Calculated properties

Cd2 Fe3 Si1 in R-3m by SevenNet-0 (machine-learned potential) -> second-order elastic constant C44 38.88 GPa, isotropic Poisson ratio (VRH) 0.360, speed of sound (longitudinal, polycrystalline) 4.413 km s⁻¹, vt (polycrystal) 2.063 km s⁻¹, elastic Debye temperature θD 283.4 K
Gd3AlC in Pm-3m, -2.4% biaxial strain in the (001) plane by DFT-r2SCAN (remark: without LO-TO splitting) -> highest-frequency Γ mode without LO–TO splitting 312 cm-1
ordered Hf0.5Ti0.5PtW in Imm2 by WC -> DOS within ~0.2 eV of EF 1.057 states/eV per atom
MgZnS2 in I-42d, +3% uniaxial strain along [110] by DFT-r2SCAN -> lowest Γ-point phonon frequency excluding acoustic modes (imaginary reported as negative) 105.0 cm-1
Hf1 Pt1 Rh1 in Imm2 by PET-OMAD-S (machine-learned potential) -> lowest Γ-point phonon frequency excluding acoustic modes (imaginary reported as negative) 100.0 cm-1
Bi1 Cd1 Li2 Mg1 Sb1 in Pmm2, sheared by +3.6% between the [001] and [100] axes by PET-MAD-S 1.6 (machine-learned potential) -> strain energy Es 3.039 meV atom⁻¹, tangential stress 1.057 GPa
BaRuP in P4/nmm, on the lattice of SrRuP by DFT-PBEsol -> electron-phonon resistivity at 300 K 57.6 μΩ·cm
Ag3 Ti2 in C2/m by AM05+SOC -> DOS within ~0.2 eV of EF 1.111 states/eV per atom, maximum local spin moment 0.879 Bohr magnetons, maximum absolute site-resolved orbital moment m_orb 0.007 Bohr magnetons
Al1 B4 N5 in I-4 by DFT-r2SCAN -> electron band mass 0.40 mₑ
ordered Cd0.75Zn0.25Se in P3m1 by DFT (LDA) -> heat of formation -0.55 eV/atom
Au1 Ga1 Zr1 in P6_3mc by DFT-PBEsol -> mean atomic volume 18.1 Å3/atom
Ca2 Pt1 Se1 in P4/mmm by DFT-r2SCAN -> mean atomic volume 25.5 Å3/atom